1. gaseous InMe3(C2H4), name: (ethylene)trimethylindium: ωB97X-D3(BJ) In Hirshfeld charge 0.51 e, Hirshfeld partial charge on each Me ligand -0.22 e, Hirshfeld group charge of the ethene (C2H4) moiety 0.15 e
2. gaseous As(NCO)3, name: tris(isocyanato)arsine: PBE0-D3(BJ)//ωB97X-D3(BJ) (remark: not checked against measurements) vertical ionization energy 10.37 eV, adiabatic ionisation potential (AIP) 9.77 eV, EA_ad 1.68 eV, vertical detachment energy (VDE) of the anion 3.81 eV
3. rutile TiO2 with 1 Dy for Ti and 1 Ta for Ti in 8 formula units, lowest arrangement found, stress-free, space group Cm, the ideal rutile cell's axes a ≤ b, single domain at 0 K and fixed strain: DFT-PBEsol (remark: the same calculation in r2SCAN+rVV10 missed its lab check; a very soft mode makes the permittivity uncertain along one axis; the cell is polar, so this may be a frozen ferroelectric's response; undoped rutile TiO2 comes out much too soft) mean static relative permittivity 194, static dielectric tensor component εaa 241, static dielectric constant along b 241, static εr along c 101
4. amorphous In-Zn-O with In:Zn = 1:1, Zn atom (neighbours O at 1.93, 1.96, 2.05 and 2.06 Å; H at 1.87 Å; nearest metal Zn at 2.77 Å; 1.87 Å from the defect) at interstitial H (charge 0; as H on metal; nearest metals Zn at 1.6 Å, Zn at 1.9 Å, In at 2.4 Å, Zn at 3.1 Å and Zn at 3.2 Å): HSE06 on r2SCAN geometries (remark: a learned potential made the glass; the structure isn't a minimum in HSE06; this form is never the stable one in HSE06) s-orbital spin population in the atom's PAW sphere -0.009 electrons, p-projected spin density integrated over the atomic PAW sphere -0.006 electrons, nd↑ − nd↓ in the atom's PAW sphere 0.040 electrons
5. Ta (space group Im-3m), C trapped at a vacancy: r2SCAN+rVV10 on rescaled r2SCAN geometries (remark: not checked against measurements) log10 of the vacancy concentration per host atom required to trap 50% of the C at 100 °C -7.0, log10 of the vacancy concentration per host atom required to trap 50% of the C at 400 °C -4.3, log10 of the vacancy concentration per host atom required to trap 50% of the C at 800 °C -3.0
6. InGaZnO4 (amorphous, low density, 5.24 g/cm³), O atom (bonded to 2 In and 1 Zn at 1.90 to 2.12 Å), defect-free, quenched sample 2: DFT-r2SCAN (remark: such values missed their lab check; a learned potential made the glass) NQCC C_Q for ¹⁷O 4.07 MHz, asymmetry ηQ of the quadrupole coupling tensor 0.75
7. H-covered Ge(110), reaction SnCl2(g) + H* → SnHCl2* (insertion in a surface bond) at a surface Ge atom, 1.36 nm² cell: r2SCAN+rVV10 ΔE_ZPE of the intrinsic activation barrier (adsorbed state → TS) -0.04 eV, zero-point correction to ETS, with the separated reactants as the zero of energy -0.04 eV, zero-point energy correction to the adsorption energy before reaction 0.01 eV, difference in zero-point energy between the product and the separated reactants (product minus reactants) 0.02 eV
8. bond scission of adsorbed SiH3I that gives SiH3* and I* on molybdenum (111): harmonic transition-state theory on rev-vdW-DF2 (remark: this method missed its lab check on barriers; it probably has a faster way to split; no saddle, as the path falls straight to the products; a reactant or product has no intact minimum) log10 of the backward rate constant in site⁻¹ s⁻¹ at 300 °C and unit coverages -6.9